According to r2SCAN+rVV10, RbInH₄ (I4̄m2, tetragonal) has an electron effective mass of 0.40 m_e. According to PBE, a nanosheet of GeS has an electron effective mass of 0.33 m_e.